Calculated properties

Calculations on the (211) surface of Ta4CoNi (I422) with r2SCAN meta-GGA yield a r²SCAN adsorption energy of H of -1.12 eV, a r²SCAN adsorption energy of O of -2.93 eV and a difference in adsorption energies (H minus O) at the r²SCAN level of 1.81 eV.

With r2SCAN meta-GGA, we obtain for the NiAs-type NiBi(20$\bar{2}$1) surface a r²SCAN adsorption energy of H of -0.45 eV, a r²SCAN adsorption energy of S of -0.86 eV and a difference in adsorption energies (H minus S) at the r²SCAN level of 0.40 eV.

With r2SCAN meta-GGA, we obtain for the tetragonal MgCu$_8$(301) surface (I4/mmm) (slab: large) a r²SCAN adsorption energy of H of -0.39 eV, a r²SCAN adsorption energy of S of -1.63 eV and a difference in adsorption energies (H minus S) at the r²SCAN level of 1.23 eV.

Calculations on the orthorhombic SrNi$_{10}$As$_6$(100) surface (Pnma) with r2SCAN meta-GGA yield a r²SCAN adsorption energy of H of -0.424 eV.

With r2SCAN meta-GGA, we obtain for the monoclinic Fe$_2$Ni$_3$(11$\bar{2}$) surface (C2/m) a r²SCAN adsorption energy of H of -0.59 eV, a CH$_3$ adsorption energy using the regularized-restored SCAN (r²SCAN) functional of 0.31 eV and a r2SCAN adsorption energy of H relative to that of CH$_3$ of -0.91 eV.

Calculations on the tetragonal LaZrPt(001) surface (P4/nmm) with r2SCAN meta-GGA yield a r²SCAN adsorption energy of H of -0.55 eV, a CO adsorption energy using the regularized-restored SCAN (r²SCAN) functional of -2.543 eV and a r2SCAN adsorption energy of H relative to that of CO of 2.00 eV.

With r2SCAN meta-GGA, we obtain for the (100) surface of perovskite SrIrO3 (Pnma) a r²SCAN adsorption energy of H of -1.12 eV, a CH$_3$ adsorption energy using the regularized-restored SCAN (r²SCAN) functional of 0.11 eV and a r2SCAN adsorption energy of H relative to that of CH$_3$ of -1.23 eV.

With r2SCAN meta-GGA, we obtain for the ThSi2-type YSi$_2$(112) surface (I4$_1$/amd) (slab: large) a r²SCAN adsorption energy of H of -0.018 eV.

Calculations on the orthorhombic Nb$_3$AlC(130) surface (Cmcm) with r2SCAN meta-GGA yield a r²SCAN adsorption energy of H of -1.351 eV.

Calculations on tetragonal Hf$_2$Ni$_2$Pd (I4/mmm) (slab: large) with r2SCAN meta-GGA yield a r²SCAN adsorption energy of H of -0.90 eV.

With r2SCAN meta-GGA, we obtain for the hexagonal Ni$_2$ZrGe(11$\bar{2}$0) surface (P6$_3$/mmc) (slab: large) a r²SCAN adsorption energy of H of -0.992 eV.

Calculations on the orthorhombic LaGdC$_4$(100) surface (Cmmm) with r2SCAN meta-GGA yield a r²SCAN adsorption energy of H of 0.38 eV.

Calculations on rhombohedral Ta$_4$Os (R$\bar{3}$m) (slab: large) with r2SCAN meta-GGA yield a r²SCAN adsorption energy of H of -1.091 eV.

With r2SCAN meta-GGA, we obtain for the (011) surface of MoMnAs2 (Pmn21) a r²SCAN adsorption energy of H of -0.87 eV, an OH adsorption energy using the regularized-restored SCAN (r²SCAN) functional of -1.293 eV and a r2SCAN adsorption energy of H relative to that of OH of 0.43 eV.

Calculations on the rhombohedral IrO$_3$(11$\bar{2}$0) surface (R$\bar{3}$c) with r2SCAN meta-GGA yield a r²SCAN adsorption energy of H of -1.46 eV, a CH$_3$ adsorption energy using the regularized-restored SCAN (r²SCAN) functional of -0.33 eV and a r2SCAN adsorption energy of H relative to that of CH$_3$ of -1.12 eV.

With r2SCAN meta-GGA, we obtain for the hexagonal Mn$_3$Fe$_2$Ge$_3$(0001) surface (P6$_3$/mcm) a r²SCAN adsorption energy of H of -0.491 eV, a CO adsorption energy using the regularized-restored SCAN (r²SCAN) functional of -1.46 eV and a r2SCAN adsorption energy of H relative to that of CO of 0.96 eV.

Calculations on the tetragonal BaPtAuSn$_2$(112) surface (P4/nmm) (slab: large) with r2SCAN meta-GGA yield a r²SCAN adsorption energy of H of -0.18 eV, a r²SCAN adsorption energy of S of -1.38 eV and a difference in adsorption energies (H minus S) at the r²SCAN level of 1.20 eV.

Calculations on the orthorhombic PtGe$_4$(010) surface (Ccce) with r2SCAN meta-GGA yield a r²SCAN adsorption energy of H of -0.13 eV, a r²SCAN adsorption energy of O of 0.15 eV and a difference in adsorption energies (H minus O) at the r²SCAN level of -0.27 eV.

Calculations on the tetragonal Pr$_2$MoC$_2$(001) surface (P4$_2$/mnm) with r2SCAN meta-GGA yield a r²SCAN adsorption energy of H of -0.89 eV.

Calculations on the (111) surface of Mn6Ni16As7 (Fm-3m) with r2SCAN meta-GGA yield a r²SCAN adsorption energy of H of -0.83 eV, a r²SCAN adsorption energy of O of -1.27 eV and a difference in adsorption energies (H minus O) at the r²SCAN level of 0.44 eV.

Calculations on the (010) surface of YNiGa2 (Cmcm) with r2SCAN meta-GGA yield a r²SCAN adsorption energy of H of -0.54 eV, a r²SCAN adsorption energy of N of -1.03 eV and a difference in adsorption energies (H minus N) at the r²SCAN level of 0.49 eV.

With r2SCAN meta-GGA, we obtain for the (131) surface of YNiGe2 (Cmcm) a r²SCAN adsorption energy of H of -0.222 eV, a CO adsorption energy using the regularized-restored SCAN (r²SCAN) functional of -1.76 eV and a r2SCAN adsorption energy of H relative to that of CO of 1.53 eV.

Calculations on orthorhombic Ti$_2$GaSi$_3$ (Amm2) with r2SCAN meta-GGA yield a r²SCAN adsorption energy of H of -0.32 eV, an OH adsorption energy using the regularized-restored SCAN (r²SCAN) functional of -1.438 eV and a r2SCAN adsorption energy of H relative to that of OH of 1.11 eV.

Calculations on the hexagonal ErAgPb(11$\bar{2}$1) surface (P$\bar{6}$2m) with r2SCAN meta-GGA yield a r²SCAN adsorption energy of H of -0.91 eV, an OOH adsorption energy using the regularized-restored SCAN (r²SCAN) functional of 1.085 eV and a r2SCAN adsorption energy of H relative to that of OOH of -2.00 eV.